Calculated properties

At the r2SCAN+U+rVV10 level, C₄H₈MnN₂O₆ [C2/c] (remark: without LO-TO splitting) shows an ω_max(Γ) of 3342 cm⁻¹.
According to r²SCAN, Ba2 F2 O9 Ti4 [C2/m] (remark: without LO-TO splitting) has an ω_max(Γ) of 865 cm⁻¹.
According to r²SCAN, Nb3 O24 Y11 [P1] (remark: without LO-TO splitting) has an ω_max(Γ) of 783 cm⁻¹.
According to r2SCAN+rVV10, Bi1 Mg1 P1 Sr2 [Cmc2₁] (remark: without LO-TO splitting) has an ω_max(Γ) of 276 cm⁻¹.